{"formula": "α-quartz SiO2", "sg": "P3221", "case": "Mg on Si's site next to interstitial Li, charge 0, spin 1/2, about C1 symmetry", "xc": "PBEsol on HSE06 geometries", "net spin on all the Li atoms [electrons]": 0.00, "net spin on all the Mg atoms [electrons]": 0.00, "net spin on all the O atoms [electrons]": 1.01, "net spin on all the Si atoms [electrons]": -0.01}